DFT results

The mean line of the regular Ge atoms inside the Ge in a stack of GeO2/Ge(111) was studied in PBEsol on HSE06 geometries (remark: one small model of the interface), where its standard deviation over atoms of the initial-state Ge 2p shift equals 0.04 eV.